| Formula | Symmetry | Theory | Remark | Near-Fermi-level density of states (DOS, window half-width ≈ 0.2 eV) [states/eV per atom] |
|---|---|---|---|---|
| CdOsH6 | R-3 | GGA-PBEsol | doubtful: the cells may be in different spin or electronic states, so their differences needn't come from the stated change | 0.439 |